DFT results

1. Ga₂InN₃ (I4̄m2), uniaxial strain ∥ [001]: +2%: PBE+D3(BJ) minimum optical phonon frequency ω_min at the Γ point (imaginary modes negative) 113.2 1/cm
2. gamma-MoC (P-6m2): PBE minimum optical phonon frequency ω_min at the Γ point (imaginary modes negative) 523.6 1/cm
3. PtS₂ (P3̄m1), under biaxial strain of -1% in the (0001) plane: PET-MAD-S 1.6+D3(BJ) (machine-learned potential) (remark: doubtful: it relaxed to a cell whose proportions differ from the given one's by over 8%) minimum optical phonon frequency ω_min at the Γ point (imaginary modes negative) 305.2 1/cm
4. ZrLi₈O₆ (R3̄): PBEsol minimum optical phonon frequency ω_min at the Γ point (imaginary modes negative) 194.2 1/cm
5. InScY₂N₄ (R3m): PET-OMAD-S (machine-learned potential) minimum optical phonon frequency ω_min at the Γ point (imaginary modes negative) 93.11 1/cm
6. B1 ZrC, uniaxial strain ∥ [001]: +3%: LDA minimum optical phonon frequency ω_min at the Γ point (imaginary modes negative) 361.9 1/cm
7. Pb₂CGe (P3m1): PET-MAD-S 1.6 (machine-learned potential) minimum optical phonon frequency ω_min at the Γ point (imaginary modes negative) 42.68 1/cm
8. Al3As2Sb (Imm2), +2% uniaxial strain along [010]: MACE-MPA-0 (machine-learned potential) minimum optical phonon frequency ω_min at the Γ point (imaginary modes negative) 79.25 1/cm
9. Nb₂Hf₅N₇ (C2/m): PET-OMAD-S (machine-learned potential) minimum optical phonon frequency ω_min at the Γ point (imaginary modes negative) 94.45 1/cm
10. Ti₃Zr₄HfSi₈ (Pm): PET-MAD-S 1.6 (machine-learned potential) minimum optical phonon frequency ω_min at the Γ point (imaginary modes negative) 102.2 1/cm
11. Pt2Al3 (P-3m1), on the lattice of Pt2Ga3: PBE minimum optical phonon frequency ω_min at the Γ point (imaginary modes negative) 91.94 1/cm
12. InAuAlAs3 (Cm): PET-OMat-S (machine-learned potential) minimum optical phonon frequency ω_min at the Γ point (imaginary modes negative) 39.88 1/cm